Within HSE06 on r2SCAN geometries, a Ga atom (bonded to 5 O at 1.86 to 2.07 Å) in In-Ga-O in the amorphous phase (In:Ga at. ratio 1:2) (defect-free, quenched sample 4) (remark: such values missed their lab check; a learned potential made the glass; the sign means little, as η is near 1) is found to have a ⁷¹Ga NMR quadrupolar coupling parameter C_Q of -27.5 MHz.

Within r2SCAN meta-GGA, a Ga atom (bonded to 4 O at 1.82 to 1.90 Å) (the higher in coupling of 2 such) in amorphous Ga-Zn oxide (Ga:Zn = 2:1) (defect-free, quenched sample 4) (remark: such values missed their lab check; a learned potential made the glass) is found to have a ⁷¹Ga NMR quadrupolar coupling parameter C_Q of -15.9 MHz and an asymmetry η_Q of the quadrupole coupling tensor of 0.11.

Within r2SCAN meta-GGA, a Ga atom (bonded to 5 O at 1.86 to 2.04 Å) (the lower in coupling of 2 such) in Ga-Zn-O in the amorphous phase (Ga:Zn at. ratio 5:1) (defect-free, quenched sample 8) (remark: such values missed their lab check; a learned potential made the glass; the sign means little, as η is near 1) is found to have a ⁷¹Ga NMR quadrupolar coupling parameter C_Q of -16.2 MHz and an asymmetry η_Q of the quadrupole coupling tensor of 0.97.

Within r2SCAN meta-GGA, a Ga atom (bonded to 5 O at 1.84 to 2.07 Å) in amorphous In-Ga oxide (In:Ga = 1:5) (defect-free, quenched sample 6) (remark: such values missed their lab check; a learned potential made the glass) is found to have a ⁷¹Ga NMR quadrupolar coupling parameter C_Q of -14.4 MHz and an asymmetry η_Q of the quadrupole coupling tensor of 0.68.

A Ga atom (with a share of the trapped electrons; neighbours O at 1.93, 1.95 and 2.14 Å; H at 1.80 Å; nearest metal Ga at 2.47 Å; 1.28 Å from the defect) at an O vacancy holding one H (charge -1; as H on metal; the missing O was bonded to 2 Ga and 1 Zn; nearest metals Ga at 1.3 Å, Ga at 1.7 Å, Zn at 2.1 Å, Ga at 3.0 Å and Ga at 3.5 Å) in a-InGaZnO (In:Ga:Zn = 1:4:1) was studied in LAK on r2SCAN geometries (remark: such values missed their lab check; a learned potential made the glass; metals trap two of the electrons, and in HSE06 such forms are almost never as stable as charge +1), where its ⁷¹Ga NMR quadrupolar coupling parameter C_Q equals 11.9 MHz and its asymmetry η_Q of the quadrupole coupling tensor equals 0.67.

A Ga atom (bonded to 5 O; 3.71 Å from the defect) at interstitial H (charge -1; as H on metal; nearest metals Ga at 1.6 Å, In at 1.9 Å, Ga at 2.9 Å, In at 3.3 Å and Ga at 3.4 Å) in a-InGaZnO (In:Ga:Zn = 2:3:1) was studied in LAK on r2SCAN geometries (remark: such values missed their lab check; a learned potential made the glass; usually not the lowest form at this charge; includes a lasting rearrangement of the glass), where its ⁷¹Ga NMR quadrupolar coupling parameter C_Q equals -10.7 MHz.

A Ga atom (bonded to 4 O; to 5 O without the defect; 2.01 Å from the defect) at an O vacancy (charge +2; the missing O was bonded to 2 Ga and 1 Zn; nearest metals Ga at 2.0 Å, Ga at 2.4 Å, Zn at 2.7 Å, Ga at 3.5 Å and Ga at 3.7 Å) in Ga-Zn-O in the amorphous phase (Ga:Zn at. ratio 1:1) was studied in HSE06 on r2SCAN geometries (remark: such values missed their lab check; a learned potential made the glass), where its ⁷¹Ga NMR quadrupolar coupling parameter C_Q equals -41.2 MHz.

A Ga atom (with a share of the trapped electrons; neighbours O at 1.90, 1.90, 1.93 and 1.95 Å; nearest metal In at 2.96 Å; 1.85 Å from the defect) at an O vacancy (charge 0; the missing O was bonded to 3 In and 1 Ga; nearest metals In at 1.7 Å, Ga at 1.8 Å, In at 2.2 Å, In at 2.6 Å and Ga at 3.0 Å) in In-Ga-O in the amorphous phase (In:Ga at. ratio 1:1) was studied in r2SCAN meta-GGA (remark: such values missed their lab check; a learned potential made the glass), where its ⁷¹Ga NMR quadrupolar coupling parameter C_Q equals -9.3 MHz and its asymmetry η_Q of the quadrupole coupling tensor equals 0.63.

Within r2SCAN meta-GGA, a Ga atom (bonded to 5 O; 3.23 Å from the defect) at interstitial H (charge -1; as a hydroxyl; nearest metals In at 2.4 Å, Ga at 2.4 Å, In at 2.6 Å, In at 2.6 Å and In at 3.1 Å) in In-Ga-O in the amorphous phase (In:Ga at. ratio 2:1) (remark: such values missed their lab check; a learned potential made the glass; metals trap two of the electrons, and in HSE06 such forms are almost never as stable as charge +1; includes a lasting rearrangement of the glass) is found to have a ⁷¹Ga NMR quadrupolar coupling parameter C_Q of 6.7 MHz and an asymmetry η_Q of the quadrupole coupling tensor of 0.29.

Within HSE06 on r2SCAN geometries, a Ga atom (bonded to 4 O; 3.34 Å from the defect) at an O vacancy holding two H (charge 0; as two H on metals; the missing O was bonded to 3 Ga; nearest metals Ga at 1.6 Å, Ga at 2.0 Å, Ga at 2.1 Å, Ga at 3.0 Å and Ga at 3.6 Å) in amorphous Ga2O3 (remark: such values missed their lab check; a learned potential made the glass) is found to have a ⁷¹Ga NMR quadrupolar coupling parameter C_Q of -20.7 MHz.

A Ga atom (bonded to 4 O; 3.70 Å from the defect) at an O vacancy holding one H (charge -1; as H on metal; the missing O was bonded to 1 Ga and 3 Zn; nearest metals Zn at 1.6 Å, Zn at 1.8 Å, Ga at 1.9 Å, Zn at 2.0 Å and In at 3.4 Å) in amorphous InGaZnO4 (a-InGaZnO4) was studied in HSE06 on r2SCAN geometries (remark: such values missed their lab check; a learned potential made the glass; metals trap two of the electrons, and in HSE06 such forms are almost never as stable as charge +1), where its ⁷¹Ga NMR quadrupolar coupling parameter C_Q equals 9.8 MHz.